* enargite-type copper selenophosphate, substitutional Te impurity at the P site (Te_P), on 1 of 4 sublattice sites: OFR2 (remark: doubtful: it includes the strain energy of another functional's geometry) substitution energy 1.12 eV
* SrCu3O4 [Pm-3n], Ga substituting for Cu, 1 in 12: optB88-vdW (remark: doubtful: it includes the strain energy of another functional's geometry) substitution energy -1.67 eV
* stannite-type Cu2HgSnTe4, substitutional Br impurity at the Te site (Br_Te), on 1 of 16 sublattice sites: LDA (remark: doubtful: it includes the strain energy of another functional's geometry) substitution energy -0.27 eV
* alpha-triphosphorus pentanitride [No. 15], substitutional Se impurity at the N site (Se_N) (site 2 of 3), on 1 of 20 sublattice sites: rMS-RPBEl (remark: doubtful: it includes the strain energy of another functional's geometry) substitution energy 4.79 eV
* lautite (CuAsS) [Pnma], Pb substituting for As, 1 in 16: PBEsol+D3(BJ) (remark: doubtful: it includes the strain energy of another functional's geometry) substitution energy 0.21 eV
* WPO5 [C2/c], As substituting for O (site 2 of 3), 1 in 20: WC (remark: doubtful: it includes the strain energy of another functional's geometry) substitution energy 4.80 eV
* CuAl7 [No. 123], substitutional Mn impurity at the Cu site (Mn_Cu), on 1 of 8 sublattice sites: PET-OMat-S (machine-learned potential) substitution energy -0.40 eV
* AgCu2PS4 [Pmn21], Ti substituting for P, 1 in 4: PBEsol substitution energy -2.18 eV
* IrCu2O5 [No. 15], substitutional S impurity at the O site (S_O) (2-fold site), on 1 of 30 sublattice sites: PBEsol substitution energy 2.05 eV
* ruthenium dioxide [No. 205], substitutional Pd impurity at the Ru site (Pd_Ru), on 1 of 8 sublattice sites: r2SCAN+SOC substitution energy 1.80 eV
* LaZnSbS [No. 166], substitutional Ca impurity at the La site (Ca_La), on 1 of 8 sublattice sites: r2SCAN+SOC (remark: doubtful: it includes the strain energy of another functional's geometry) substitution energy 1.35 eV
* tetragonal yttrium disilicide, substitutional Cd impurity at the Y site (Cd_Y), on 1 of 18 sublattice sites: HSE06 substitution energy 3.91 eV
* InAl3P4 [No. 115], substitutional Sn impurity at the In site (Sn_In), on 1 of 4 sublattice sites: optB88-vdW (remark: doubtful: it includes the strain energy of another functional's geometry) substitution energy 1.28 eV
* MgZnSSe [No. 8], substitutional Cu impurity at the Zn site (Cu_Zn) (site 1 of 3), on 1 of 9 sublattice sites: r2SCAN substitution energy 1.91 eV
* C15 NbCo2, substitutional Sb impurity at the Nb site (Sb_Nb), on 1 of 8 sublattice sites: AM05 (remark: doubtful: it includes the strain energy of another functional's geometry) substitution energy 0.36 eV
* Pt9CuZn2 [No. 123], substitutional Li impurity at the Zn site (Li_Zn), on 1 of 8 sublattice sites: HSE06 substitution energy -0.15 eV
* HfZrTa2Se8 [Cm], W substituting for Ta (site 2 of 2), 1 in 4: rVV10 substitution energy 1.54 eV
* ZrCo3Si2 [No. 191], substitutional Ga impurity at the Si site (Ga_Si), on 1 of 12 sublattice sites: r2SCAN substitution energy 1.13 eV
* stannite copper zinc germanium sulfide, substitutional Sn impurity at the Cu site (Sn_Cu), on 1 of 10 sublattice sites: SG4 substitution energy 2.26 eV
* infinite-layer CaCuO2, substitutional Nb impurity at the Cu site (Nb_Cu), on 1 of 8 sublattice sites: HSE06 substitution energy -3.90 eV
* TiVRhGa [No. 216], substitutional Cu impurity at the Rh site (Cu_Rh), on 1 of 8 sublattice sites: r2SCAN substitution energy 2.61 eV
* MnCr2TiSe6 [No. 146], substitutional Sn impurity at the Cr site (Sn_Cr) (site 1 of 2), on 1 of 6 sublattice sites: SCAN+rVV10 (remark: doubtful: it includes the strain energy of another functional's geometry) substitution energy 1.57 eV
* TaRuPt2 [No. 123], substitutional W impurity at the Ta site (W_Ta), on 1 of 8 sublattice sites: vdW-DF3-opt1 (remark: doubtful: it includes the strain energy of another functional's geometry) substitution energy 1.77 eV
* Mn3Co4Si [No. 139], substitutional As impurity at the Si site (As_Si), on 1 of 4 sublattice sites: PBEsol substitution energy 1.12 eV